Computed values

anatase TiO2 with 2 Sr for Ti and 2 O vacancies in 8 formula units, lowest arrangement found, stress-free, space group P-1, the ideal anatase cell's axes a ≤ b / r2SCAN+rVV10 (remark: not checked against measurements; the anatase cell is probably only metastable; the anatase cell is partly reconstructed) / lattice constant a 3.695 Å / lattice constant b 3.913 Å / lattice constant c 10.850 Å / volume per formula unit 38.93 Å³ / largest deviation of a cell angle from 90° 5.5 degrees
pristine Co(0001), C atom (in C8H10O2Ru; bonded to 2 H, C and Ru; one of 2 alike) of the adsorbed product of the step Ru(dmbd)(CO)3 → Ru(dmbd)(CO)2* + CO* (dmbd = 2,3-dimethylbutadiene), coverage = 1.19/nm2 / PBEsol ΔSCF on r2SCAN+rVV10 geometries (remark: not checked against measurements; the product may have lower forms) / core-level C 1s binding-energy shift (relative to C bonded to 2 H, C and Ru in gaseous Ru(dmbd)(CO)3, after adding the adsorbate-free surface's work function) -1.32 eV
polar o-Hf0.5Zr0.5O2 co-doped with cation-site Nb (6.25%) and anion-site N (3.12%), unstressed, disorder represented by a single Hf15Zr15Nb2O62N2 quasirandom cell / DFT-r2SCAN (remark: not checked against measurements) / mean optical permittivity 5.08
Si0.5Ge0.5(100), with OH on each dimer's Si and H on its Ge, on alternate sides of the row, reaction O-H* + SiMe3(NMe2) → O-SiMe3* + HNMe2 (SiMe3(NMe2) = (dimethylamino)trimethylsilane), 1.22 nm² cell, gas at 10 Pa / transition-state theory on r2SCAN+rVV10 (remark: this method missed its lab check on sticking probabilities; one random arrangement of the alloy) / Arrhenius activation energy of the reaction from the adsorbed state (250 °C) 0.55 eV / log10 of the prefactor of the reaction from the adsorbed state in s⁻¹ (250 °C) 11.7 / log10 of the rate constant of the reaction from the adsorbed state in s⁻¹ (250 °C) 6.3 / log10 of the reverse rate constant in s⁻¹ (250 °C) 1.2 / log10 of the reaction probability per collision (250 °C) -4.3
β-Si3N4(0001) with 6.0 OH and 6.0 NH per nm², reaction N-H* + Hf(NO3)4 → N-Hf(NO3)3* + HNO3, 1.50 nm² cell / optB88-vdW//r2SCAN+rVV10 (remark: not checked against measurements; other bonds change too; the slab has a lower form) / reaction energy (from the separated reactants to the adsorbed products) -0.16 eV / reaction energy (from the separated reactants to the separated products) 0.49 eV / desorption energy of the gaseous product 0.65 eV
pristine bixbyite In2O3(111), etch step CH3Cl(g) → CH3 (on 1 O) + Cl (on 2 In) (CH3Cl breaking its C-Cl bond), simulation box with 1.78 nm² in-plane area / RPBE//r2SCAN+rVV10 (remark: not checked against measurements) / adsorption energy before reaction (negative if bound) -0.10 eV / reaction energy (from the separated reactants to the product) -1.04 eV
the product complex of the gas-phase protolysis Ir(MeCp)(chd) + N2H4 → Ir(NH2NH)(chd) + MeCpH, singlet; MeCpH: 1-methylcyclopentadiene, chd: 1,3-cyclohexadiene / PW6B95-D3(BJ)//ωB97X-D3(BJ) (remark: not checked against measurements) / enthalpy at 298 K relative to the separated reactants 94.1 kJ/mol
an isolated pair of neutral H and Fe atoms, lowest electronic state found, relative to the separate atoms / scalar-relativistic PBE0 (remark: not checked against measurements) / interaction energy (1.2 Å apart) -0.789 eV / interaction energy (1.3 Å apart) -1.493 eV
beta-gallia, Tc at the Ga position, Ga site with 6 O ligands, mean bond length 2.00 Å, net spin moment 2 μB when the charge is +2 and 3 μB when it is +1 / DFT-HSE06 / mass-weighted displacement ΔQ between the charge states (+2/+1) 1.78 amu^½ Å / largest displacement of an atom between the charge states (+2/+1) 0.11 Å
TiN (titanium mononitride) (Fm-3m), S interstitial, host N forced off its site and replaced there by S, exposed to 1 bar H2S + 1 bar H2, compound formation suppressed / r2SCAN+rVV10 on rescaled r2SCAN geometries (remark: not checked against measurements; the small cell strains the interstitial, raising its energy) / log10 of the solubility in S atoms per host atom (100 °C) -103.0 / log10 of the solubility in S atoms per host atom (400 °C) -58.1 / log10 of the solubility in S atoms per host atom (800 °C) -37.1
4H-silicon carbide (P63mc), Zn at the C position, hexagonal C position in the 4H lattice, charge q = +1, 3 unpaired e⁻ / DFT-r2SCAN / distance from Zn to Si (the 3 nearest Si) 2.19 Å / stretching force constant between Zn and Si (the 3 nearest Si) 11.4 eV/Å² / distance from Zn to Si (the 4th nearest Si) 2.20 Å / stretching force constant between Zn and Si (the 4th nearest Si) 10.5 eV/Å²
C (carbon) (Fd-3m), (111) equi-biaxial tensile straining with free Poisson relaxation perpendicular to the plane / HSE06 on r2SCAN geometries (remark: on a coarse k-mesh that may miss the band edges) / band gap (at r2SCAN's highest stress) 2.35 eV
gas-phase reaction Pb(NEtMe)2 → Pb(NHMe)(NEtMe) + C2H4 / PBE0-D3(BJ) (remark: not checked against measurements) / reaction enthalpy at 298 K 86.6 kJ/mol / reaction entropy at 298 K and 1 bar 178 J/(mol K)
Si (silicon) (Fd-3m), ordered alloy with Ge substituting for 1 of 2 Si atoms, neutral SiGe supercell, space group F-43m, (111)[11-2] shear, all other stress components relaxed / DFT-r2SCAN / distance between the Si-Ge neighbours that the load stretches most (at 17.5% shear strain) 2.441 Å / distance between the Si-Ge neighbours that the load stretches most (at 21% shear strain) 2.446 Å / distance between the Si-Ge neighbours that the load stretches most (at 24.5% shear strain) 2.452 Å / distance between the Si-Ge neighbours that the load stretches most (at 28% shear strain) 2.457 Å / distance between the Si-Ge neighbours that the load stretches most (at 31.5% shear strain) 2.464 Å / distance between the Si-Ge neighbours that the load stretches most (at 35% shear strain) 2.471 Å
amorphous HfO2/amorphous InGaZn4O7 heterostructure, O atom (bonded to 3 Hf at 1.95 to 2.24 Å; 5.6 Å into the amorphous HfO2 from the interface) in a stack / HSE06 ΔSCF (remark: atoms' shifts narrowly missed their lab check; one small model of the interface; includes this model's interface dipole) / core-level O 1s binding-energy shift (relative to the mean line inside the amorphous InGaZn4O7) -0.23 eV
reaction Al(CH3CH(CH2)CH3)2(hfac)* → Al(CH3CH(CH2)CH3)2* + hfac* on Al-terminated θ-CuAl2(001), hfac: hexafluoroacetylacetonate / optB88-vdW//rev-vdW-DF2 (remark: this method puts whole depositions too far uphill; the surface itself rearranges) / reaction energy (each species adsorbed separately) 0.13 eV
HF-promoted Si–N hydrolysis of the silicon nitride model cluster Si(NH2)3-N(SiH3)2 in water, 3 extra explicit H2O, [etchant] = 1 M, associative pathway / ωB97M-V/SMD//B3LYP-D4 (remark: this method missed its lab check) / Gibbs energy of the sixth intermediate relative to the separated reactants (adduct, 25 °C) -13.1 kJ/mol / Gibbs energy of the seventh transition state relative to the separated reactants (Si-N breaks, 25 °C) -7.1 kJ/mol / Gibbs energy of the product complex relative to the separated reactants (25 °C) -80.4 kJ/mol
HfZrO4 (HZO) (Pc), C at the O position, ordered phase of the alloy, minimum-energy defect configuration at each q / DD-r2SCAN (remark: not checked against measurements) / relaxation volume (charge +3, Fermi level at the valence band top) 6.9 Å³ / relaxation volume (charge +3, Fermi level at the conduction band bottom) 13.4 Å³
amorphous In-Zn oxide (In:Zn = 1:1), H on metal at an O vacancy holding two H (charge 0) / DFT-r2SCAN (remark: such values missed their lab check, which had only other elements; a learned potential made the glass; some sites include a lasting rearrangement of the glass) / size of the quadrupole coupling C_Q of ²H (mean over 8 sites) 0.059 MHz / size of the quadrupole coupling C_Q of ²H (lowest of 8 sites) 0.038 MHz / size of the quadrupole coupling C_Q of ²H (highest of 8 sites) 0.091 MHz / scatter (1σ) of the size of the quadrupole coupling C_Q of ²H (over 8 sites) 0.016 MHz
gas-phase dissociative electron attachment e⁻ + Zn(OH)(Me-amd) → Zn(Me-amd) + OH⁻, Me-amd: N,N'-dimethylacetamidinato / B2GP-PLYP-D3(BJ)//ωB97X-D3(BJ) (remark: not checked against measurements) / thermochemical threshold energy at 0 K 2.51 eV
one extra H2O molecule (intact or dissociated into two OH groups) in amorphous In-Ga-Zn-O (In:Ga:Zn = 1:1:2), sites beside voids, averaged / DD-PBE0 (remark: a learned potential made the glass; not checked against measurements, and a related check on crystals missed) / energy as two hydroxyls less that as the whole molecule -0.58 eV
a-InGaZnO (In:Ga:Zn = 4:2:3), O atom (bonded to 3 In and 1 Zn; 3.43 Å from the defect) at interstitial H (charge -1; as a hydroxyl; nearest metals Ga at 2.4 Å, Zn at 2.5 Å, Ga at 2.8 Å, Ga at 2.9 Å and In at 3.0 Å) / DFT-r2SCAN (remark: such values missed their lab check; a learned potential made the glass; it may ionize in a larger cell; metals trap two of the electrons, and in HSE06 such forms are almost never as stable as charge +1; includes a lasting rearrangement of the glass) / quadrupole coupling C_Q of ¹⁷O 2.07 MHz / field-gradient asymmetry η 0.55
Ag at the coincidence interface of Cu(111) with Al-terminated α-Al2O3(0001), one solute atom per 0.72 nm², matched at 13:4 surface cells, rotated by 13.9°, Al2O3 strained by -4.2% and -4.2% / DFT-PBEsol (remark: the same calculation in r2SCAN missed its lab check; an idealized interface, with no sites tried inside the Al2O3; the cell's two interfaces act on each other across the thin layer; the fracture surfaces are metastable) / Rice-Wang change in the work of separation per solute atom (negative if embrittling) (solute on the Cu fracture surface) -0.28 eV
gaseous Mo(NtBu)(NMe2)⁻, triplet, anion of: (tert-butylimido)(dimethylamido)molybdenum / ωB97X-D3(BJ) / shortest Mo-N distance (center to ligand) 1.746 Å / longest Mo-N distance (center to ligand) 2.021 Å / N-Mo-N angle 148 degrees
fluorinated (10-10) facet of wurtzite-phase ZnO carrying 11.9 F per square nanometre, ligand transfer F* + Al(CH3)3 → CH3* + AlF(CH3)2, which hands CH3 to a top Zn atom (originally bonded to 4 F and 1 O; already with 1 CH3 in place of as many F; already 4.5 Å from its original site), periodic surface cell, 1.34 nm² in area / RPBE//r2SCAN+rVV10 (remark: not checked against measurements; the surface is metastable, as it has a lower form) / adsorption energy before reaction (negative if bound) -0.95 eV / reaction energy (from the separated reactants to the separated products) -0.28 eV / reaction energy (from the separated reactants to the adsorbed products, before desorption) -0.16 eV / desorption energy of the gaseous product -0.12 eV
MoO2I(ads) → MoOI(ads) + O(ads) on Mo(110) at an O precoverage of 6.2 nm⁻², slab area 1.12 × 10⁻¹⁴ cm² per cell / rev-vdW-DF2 (remark: this method puts whole depositions too far uphill; the layer rearranges into a higher form than its reference, and a lower one may exist) / reaction energy (each species adsorbed separately) -0.67 eV
alpha-quartz SiO2 (P3221), interstitial Au, in its lowest form at each charge / DD-r2SCAN (remark: not checked against measurements) / relaxation volume (charge +1, Fermi level at the valence band top) 23.1 Å³ / relaxation volume (charge +1, Fermi level at the conduction band bottom) 43.8 Å³ / slope of the formation energy with tensile biaxial strain in the (001) plane (charge +1, Fermi level at the valence band top) -106 meV/% / slope of the formation energy with tensile strain under uniaxial stress along [100] (charge +1, Fermi level at the valence band top, minimum over orientations) -57 meV/% / slope of the formation energy with tensile strain under uniaxial stress along [100] (charge +1, Fermi level at the valence band top, maximum over orientations) -21 meV/%
As-substituted 3C-SiC (F-43m, 1.56% of the Si sublattice, dopant concentration 7.6×10²⁰ cm⁻³), without spin-orbit coupling, periodic arrangement of neutral dopant atoms, undoped bulk r2SCAN cell dimensions / DFT-r2SCAN (remark: not checked against measurements) / Fermi level above the conduction band edge 0.416 eV
interstitial F in amorphous Ga-Zn oxide (Ga:Zn = 2:1), charge -1, as a fluoride ion, with F bonded to Ga at 1.83 Å, Zn at 2.28 Å / DFT-r2SCAN (remark: a learned potential made the glass) / highest harmonic wavenumber of the defect's atoms, with the host held 484 cm-1 / Bader charge of that F -0.78 e
C-doped Σ7 (0001) twist grain boundary of hcp Ru, interstitial occupancy, solute areal density of 0.75×10¹⁴ cm⁻² / LAK + Landauer transport (remark: the same calculation in r2SCAN missed its lab check on pure metals' clean boundaries; the solute changed the boundary's structure; may not be converged) / specific resistance added to the clean boundary's -0.027 fΩ m² / specific resistance 0.606 fΩ m² / mean electron reflection probability 50.7 % / Landauer conductance per area 0.8356 ×10¹⁵ S/m²
gaseous IrMe, name: methyliridium / B2GP-PLYP-D3(BJ)//ωB97X-D3(BJ) (remark: not checked against measurements) / vertical ionization energy 8.37 eV / adiabatic ionization energy 8.34 eV
polar orthorhombic (Pca21) Hf0.5Zr0.5O2 with Ca on 3.12% of the cation sites and compensating vacancies on 1.56% of the O sites, (111) film at +3% biaxial strain, one quasi-random Zr16Hf15CaO63 cell, uniform polarization reversal with oxygen crossing the cation planes, through Pbcm / r2SCAN+rVV10 (remark: not checked against measurements) / switching barrier 162.6 meV per formula unit / energy of the reversed state relative to the start, with the dopants left in place -2.4 meV per formula unit / spontaneous polarization (half the charge switched along c) 73.7 μC/cm² / spontaneous polarization (normal to the film) 41.4 μC/cm²